First-principles data

r²SCAN gives the 99Ru Mössbauer effect in RuPt (Pmmn) an isomeric shift of ruthenium referred to Ru metal of -0.16 mm/s, an electric quadrupole interaction parameter eQV_zz for ruthenium of 0.03 mm/s, a V_zz(Ru) of 0.41 ×10²¹ V/m² and a Ru quadrupolar asymmetry parameter η_Q of 0.51.

r2SCAN+rVV10 gives Ag3SF6 (Cmc21) an elastic tensor component C44 of 1.5 GPa, an elastic tensor component C55 of 16.8 GPa and an elastic tensor component C66 of 11.5 GPa.